Calculations on monoclinic MgC2 (space group #12) with DFT-HSE06 yield a mean distance from the Mg site to its 9 nearest neighbours of 2.473 Å.